CdxMg1−xSe (x = 0.5)/MgSe (substrate: InP(001)) was studied in HSE06 with spin–orbit coupling, where its conduction-band edge of the second layer above that of the first layer equals 0.712 eV, its valence-band edge of the first layer above that of the second layer equals 0.484 eV, its computed bandgap of the first layer equals 2.33 eV and its computed bandgap of the second layer equals 3.52 eV.

InxGa1−xAs (x = 0.375)/InxGa1−xAs (x = 0.6875) (substrate: In0.6875Ga0.3125As(001)) was studied in HSE06 with spin–orbit coupling, where its conduction-band edge of the second layer above that of the first layer equals -0.0924 eV, its valence-band edge of the first layer above that of the second layer equals 0.0901 eV, its computed bandgap of the first layer equals 0.460 eV and its computed bandgap of the second layer equals 0.457 eV.

Within HSE06 with spin–orbit coupling, In0.5Al0.1875Ga0.3125P0.875Sb0.125/Al0.8125Ga0.1875P0.75Sb0.25 (substrate: GaAs(001)) is found to have a conduction-band edge of the second layer above that of the first layer of -0.186 eV, a valence-band edge of the first layer above that of the second layer of 0.0845 eV, a computed bandgap of the first layer of 1.63 eV and a computed bandgap of the second layer of 1.53 eV.

Ge/Al0.8125Ga0.1875As0.4375P0.5625 (substrate: Ge(110)) was studied in HSE06 with spin–orbit coupling (remark: this method failed a lab check: barrier for electrons), where its conduction-band edge of the second layer above that of the first layer equals -0.0278 eV.

Si1−xGex (x = 0.3125)/Si1−xGex (x = 0.59375) (substrate: Si0.75Ge0.25(001)) was studied in HSE06 with spin–orbit coupling, where its conduction-band edge of the second layer above that of the first layer equals 0.115 eV, its valence-band edge of the first layer above that of the second layer equals -0.290 eV, its computed bandgap of the first layer equals 1.01 eV and its computed bandgap of the second layer equals 0.834 eV.

InxGa1−xAs (x = 0.875)/InxAl1−xAs (x = 0.8125) (substrate: GaSb(001)) was studied in HSE06 with spin–orbit coupling, where its conduction-band edge of the second layer above that of the first layer equals 0.242 eV, its valence-band edge of the first layer above that of the second layer equals 0.0870 eV, its computed bandgap of the first layer equals 0.218 eV and its computed bandgap of the second layer equals 0.548 eV.

Zn0.1875Cd0.5625Mg0.25Te/CdSe0.5625Te0.4375 on CdTe(001) was studied in HSE06 with spin–orbit coupling, where its conduction-band edge of the second layer above that of the first layer equals -0.668 eV, its valence-band edge of the first layer above that of the second layer equals 0.0573 eV, its computed bandgap of the first layer equals 1.64 eV and its computed bandgap of the second layer equals 1.03 eV.

Within HSE06 with spin–orbit coupling, GaAs/InP (substrate: In0.25Ga0.75As(001)) is found to have a conduction-band edge of the second layer above that of the first layer of -0.0315 eV, a valence-band edge of the first layer above that of the second layer of 0.417 eV, a computed bandgap of the first layer of 1.03 eV and a computed bandgap of the second layer of 1.41 eV. In the lab, the interface of InP with GaAs shows a conduction band offset of 0.43 eV (in size).